First-principles data

When Hg3Cd3S3TeSe2 (10-10) (P31m) (19.3 Å thin film) is calculated with GGA-PBEsol, the surface formation energy is 0.23 J/m².

We ran MACE-MPA-0 (machine-learned potential) on Pt5PdGe3 (010) (Amm2) (11.6 Å thin film) and found that its surface formation energy is 1.22 J/m².

We ran PET-OMat-S (machine-learned potential) on Sr3P4 (010) (Fdd2) (4.3 Å thin film) and found that its surface formation energy is 0.51 J/m².

We ran PET-MAD-S 1.6 (machine-learned potential) on Al3Zn2 (001) (Immm) (7.1 Å thin film) and found that its surface formation energy is 1.03 J/m².

When the (010) surface of TaNbSb2 (Imm2) (11.1 Å film) is calculated with PET-OMAD-S (machine-learned potential), the surface formation energy is 1.83 J/m².

We ran PET-OMat-S (machine-learned potential) on MoTiSi4 (001) (P2/c) (11.8 Å thin film) and found that its surface formation energy is 1.85 J/m².

When Sc4YN5 (010) (Immm) (6.9 Å thin film) is calculated with PET-OMAD-S (machine-learned potential), the surface formation energy is 1.25 J/m².

When the (110) surface of Ru2IrAg (Pmmm) (6.7 Å film) is calculated with PET-OMAD-S (machine-learned potential), the surface formation energy is 2.04 J/m².